First-principles data

Q: What does TM give for TaZrSi (I4/mmm, #139)?
A: The volume is 17.9 Å³ per atom.